* 2H-MoS2 (P63/mmc) with Hf on 4.17% of the Mo sites (7.7×10²⁰ cm⁻³), bulk layered crystal, periodic array of neutral dopants, at the undoped r2SCAN+rVV10 lattice, no spin-orbit coupling: r²SCAN on r²SCAN+rVV10 geometries (remark: not checked against measurements; its carriers just fill a band of the ordered array, and might be free in a random alloy) energy of the K conduction-band valley above the conduction-band minimum (undoped host) 0.064 eV, doping-induced change in the K conduction-valley energy relative to the CBM 0.021 eV
* SiO2 (space group P41212), α-cristobalite structure, in tension along [110], other stresses relaxed: r²SCAN (remark: past the first instability in r2SCAN) true stress σ at a tensile strain of 14.7% 9.57 GPa
* gas-phase dissociative ionization e⁻ + IrCp(vtms)(CO) → IrCp(vtms) + CO⁺ + 2 e⁻, vtms: vinyltrimethylsilane: r²SCAN-D4//ωB97X-D3(BJ) (remark: not checked against measurements) thermochemical threshold Eth(0 K) 16.37 eV
* m-zirconia, Al_Zr-N_O pair, charge -1, spin 1/2, on the O site with 3 Zr at a mean 2.09 Å, about C1 symmetry, nucleus: Zr with 6 O at 2.04 to 2.29 Å and 1 N at 2.20 Å, 2.2 Å from the atom with the most spin: HSE (remark: this charge is never the stable one; the isotropic part is numerically unsure by about 3 MHz; the isotropic part lacks core polarization) ⁹¹Zr Fermi contact term A_iso 16.2 MHz